Simulation summary

Crystal & Space group & Case & Method & Remark & Result \\
\hline
SiC (carborundum) & P3m1, trigonal & sheared by +1.12% between the [0001] and [1-100] axes & GFN1-xTB (tight binding) & - & strain energy 0.513 meV per atom; shear stress 1.293 GPa \\
Pb₃Ge & C2/m, monoclinic & - & SevenNet-0 (machine-learned potential) & without LO-TO splitting & ω_max(Γ) 141 cm-1 \\